a collision-limit estimate on r²SCAN-D4//PBE0-D3(BJ) run on gas-phase reaction ZrH(OMe)3 → ZrH(OMe)2 + OMe (remark: not checked against measurements) finished: log10(k∞,max/s⁻¹) at 200 °C = -33.0, log10(k∞,max/s⁻¹) at 300 °C = -23.8, log10(k∞,max/s⁻¹) at 400 °C = -17.4
PBE0-D3(BJ)//ωB97X-D3(BJ) run on gas-phase OH⁺ formation via e⁻ + NbO(OH) → NbO + OH⁺ + 2e⁻ (remark: not checked against measurements) finished: E_th (thermochemical, 0 K) = 17.45 eV
CCSD(T)//ωB97X-D3(BJ) run on reaction CHF2(g) + e⁻ → CHF(g) + F⁻(g) (remark: not checked against measurements) finished: E_th (thermochemical, 0 K) = 1.41 eV
r²SCAN+rVV10 run on polar orthorhombic (Pca21) Hf0.5Zr0.5O2 with Y on 6.25% of the cation sites and compensating vacancies on 1.56% of the O sites, (001) film at 0% biaxial strain, one quasi-random Hf15Zr15Y2O63 cell, single domain, axis 1 the long one and 3 along the polarization as counted from fluorite (remark: not checked against measurements) finished: piezoelectric strain coefficient d33,f of a clamped thin film, normal to the film plane = -3.77 pm/V
scalar-relativistic r²SCAN run on an isolated pair of neutral P and Mn atoms, lowest electronic state found, classical scattering by the repulsive part of the potential, P striking Mn at rest, by laboratory energy (remark: not checked against measurements) finished: nuclear stopping cross section per target atom at a projectile energy of 156 eV = 215 eV Å², nuclear stopping cross section per target atom at a projectile energy of 469 eV = 388 eV Å², nuclear stopping cross section per target atom at a projectile energy of 1564 eV = 627 eV Å², nuclear stopping cross section per target atom at a projectile energy of 4691 eV = 855 eV Å²
B2GP-PLYP-D3(BJ)//ωB97X-D3(BJ) run on gas-phase dissociative electron attachment e⁻ + Ta(NEtMe) → Ta + NEtMe⁻ (remark: not checked against measurements; spin-contaminated; an atom's spin-orbit lowering may be too small) finished: E_th (thermochemical, 0 K) = 3.01 eV
PBE0-D3(BJ) run on the gas-phase reaction TiCl3(OH) → TiCl2(OH) + Cl finished: bond-breaking enthalpy at 298 K = 376.8 kJ mol⁻¹, reaction entropy at 298 K and 1 bar = 137 J/(mol K)
r²SCAN ΔSCF on r²SCAN+rVV10 geometries run on bare amorphous InGaZnO4, surface O atom (bonded to Ga, Zn and In, and to Mo of the adsorbate; 1.9 Å below the adsorbate-free surface's top heavy atom) beside intact adsorbed MoO2Cl2, coverage 0.86 per nm² (remark: its lab check passed, but had no case like this; one small patch, and a learned potential made the glass; partly dissociated, with a bond stretched by over 18%; at best metastable, as a reacted form is lower) finished: oxygen 1s ionisation energy referred to the adsorbate-free surface's vacuum level after calibration against a single measured line = 536.34 eV, O 1s core-level shift with respect to the substrate line = 0.30 eV, O 1s CLS in the initial-state approximation, relative to the substrate peak = 0.36 eV, relaxation contribution to the O 1s chemical shift with respect to the substrate peak = -0.06 eV
DFT-PBEsol run on Cu2La (space group P6/mmm, No. 191), r2SCAN structure finished: Fermi velocity averaged over the Fermi surface = 6.02 ×10⁵ m/s
hybrid DFT (HSE06) run on Ge dangling bond (backed by two Ge and one O) with added OH near the interface of Al2O3 on Ge(001), 0.8 Å into the Ge from interface 1, the upper (001) face of Ge against Al2O3 (remark: one site in one model; the site was built around H, so may be tight; a lower structure may be missing; the passivant also bonds to other atoms; not checked against measurements) finished: passivation reaction energy (negative if exothermic) exchanging atoms with O2 molecules and H2 molecules (Fermi level at mid-gap of Ge) = -3.47 eV, energy change on passivation by H2O, giving off 1/2 H2, with the Fermi level at the centre of the germanium band gap (negative if energy is released) = -0.85 eV
DFT (r2SCAN) run on non-crystalline In-Zn oxide of metal composition In:Zn = 1:3, Zn atom (bonded to 5 O at 1.98 to 2.40 Å), defect-free, quenched sample 2 (remark: such values missed their lab check; a learned potential made the glass) finished: C_Q(⁶⁷Zn) = 19.1 MHz, asymmetry η_Q of the quadrupole coupling tensor = 0.46
r²SCAN+rVV10 run on free-standing ZrO2 slab (parent phase: non-polar orthorhombic Pbcn, orientation: (111), cation layers: 8), indexed on a 5.0 × 5.6 × 5.2 Å cell, bare (remark: this method missed its lab check; the Pbcn crystal isn't quite a minimum; it may have no barrier to the lower form; only metastable) finished: cation layer 1–2 spacing change vs. bulk (layer 1 at surface, avg. of both sides) = 0.4 %, cation layer 2–3 spacing change vs. bulk (layer 1 at surface, avg. of both sides) = 0.4 %, cation layer 3–4 spacing change vs. bulk (layer 1 at surface, avg. of both sides) = 0.2 %, cation layer 4–5 spacing change vs. bulk (layer 1 at surface, avg. of both sides) = 0.2 %